{"formula": "Na on Mo's site in free-standing monolayer 2H-MoS2", "xc": "r2SCAN+rVV10", "remark": "a lower bound, as the guest's own compounds aren't counted; not checked against measurements", "neutral dopant formation energy in Mo-rich conditions with bcc Na as the dopant reference [eV]": 5.56, "neutral dopant formation energy in S-rich conditions with bcc Na as the dopant reference [eV]": 2.79}
{"formula": "Cr on Mo's site beside a vacancy of Te in free-standing monolayer 2H-MoTe2", "xc": "HSE06", "remark": "a hybrid suits the metal reservoir poorly; a lower bound, as the guest's own compounds aren't counted; not checked against measurements", "neutral dopant formation energy in Mo-rich conditions with bcc Cr as the dopant reference [eV]": 2.24, "neutral dopant formation energy in Te-rich conditions with bcc Cr as the dopant reference [eV]": 1.74}
{"formula": "free-standing hexagonal BN monolayer with one N atom replaced by Al", "xc": "HSE06", "remark": "the same atoms are lower as another defect; depends on the cell's size; not checked against measurements", "formation energy when neutral (from fcc Al and N2 gas) [eV]": 9.24}
{"formula": "S-site C in free-standing 2H-WS2 single layer", "xc": "r2SCAN+rVV10", "remark": "a lower bound, as the guest's own compounds aren't counted; not checked against measurements", "formation energy of the neutral defect under W-rich conditions, with C from graphite [eV]": 2.53, "formation energy of the neutral defect under S-rich conditions, with C from graphite [eV]": 3.81}
{"formula": "Ti on Zr's site in free-standing monolayer 1T-ZrS2", "xc": "HSE06", "remark": "not checked against measurements", "formation energy when neutral (from hcp Ti and hcp Zr) [eV]": 1.06}
{"formula": "W-site Mo in free-standing 2H-WSe2 single layer", "xc": "rev-vdW-DF2", "remark": "not checked against measurements", "formation energy for q = 0, chemical potentials from bcc Mo and bcc W [eV]": -0.38}
{"formula": "La on Pt's site in free-standing monolayer 1T-PtSe2", "xc": "HSE06", "remark": "a hybrid suits the metal reservoir poorly; a lower bound, as the guest's own compounds aren't counted; not checked against measurements", "formation energy when neutral (Pt-rich, with La from double-hcp La) [eV]": -2.28, "formation energy when neutral (Se-rich, with La from double-hcp La) [eV]": -3.83}
{"formula": "P on Te's site in free-standing monolayer GaTe", "xc": "rev-vdW-DF2", "remark": "a lower bound, as the guest's own compounds aren't counted; not checked against measurements", "formation energy for q = 0, Ga-rich, with μ_P set by black P [eV]": 0.48, "formation energy for q = 0, Te-rich, with μ_P set by black P [eV]": 1.05}
{"formula": "adatom of H on the Se face on free-standing monolayer WSSe (Janus 2H)", "xc": "r2SCAN+rVV10", "remark": "the same atoms are lower as another defect; not checked against measurements", "ΔHf(q = 0) vs H2 gas [eV]": 2.00}
{"formula": "As_Se point defect in suspended monolayer InSe", "xc": "rev-vdW-DF2", "remark": "a lower bound, as the guest's own compounds aren't counted; not checked against measurements", "defect formation energy in the neutral charge state, In-rich limit, elemental solid As reference [eV]": 0.87, "defect formation energy in the neutral charge state, Se-rich limit, elemental solid As reference [eV]": 1.75}
{"formula": "a vacancy of Se in free-standing monolayer 1T-SnSe2", "xc": "rev-vdW-DF2", "remark": "not checked against measurements", "E_f(q = 0), referenced to bulk Se [eV]": 1.00, "E_form of the neutral defect, Sn-rich [eV]": 0.60, "E_form of the neutral defect, Se-rich [eV]": 1.00}
{"formula": "a vacancy of Se beside a vacancy of Se in the same plane in free-standing monolayer GeSe (puckered)", "xc": "r2SCAN+rVV10", "remark": "the same atoms are lower as another defect; not checked against measurements", "E_f(q = 0), referenced to bulk Se [eV]": 3.34, "E_form of the neutral defect, Ge-rich [eV]": 3.00, "E_form of the neutral defect, Se-rich [eV]": 3.34}
{"formula": "freestanding 1T-HfS2 monolayer with one S adatom", "xc": "r2SCAN+rVV10", "remark": "not checked against measurements", "neutral formation energy referenced to α-S [eV]": 0.97, "E_form of the neutral defect, Hf-rich [eV]": 3.57, "E_form of the neutral defect, S-rich [eV]": 0.97}
{"formula": "In on Mo's site in free-standing monolayer 2H-MoSe2", "xc": "HSE06", "remark": "not checked against measurements", "formation energy when neutral (from solid In and bcc Mo) [eV]": 4.50}
{"formula": "W-for-Zr substitution in a freestanding 1T-phase ZrSe2 monolayer", "xc": "r2SCAN+rVV10", "remark": "not checked against measurements", "formation energy when neutral (from bcc W and hcp Zr) [eV]": 4.51}
{"formula": "Ge on Sn's site beside a vacancy of S in free-standing monolayer 1T-SnS2", "xc": "r2SCAN+rVV10", "remark": "not checked against measurements", "formation energy when neutral (from diamond-structure Ge, α-Sn and α-S) [eV]": 2.62}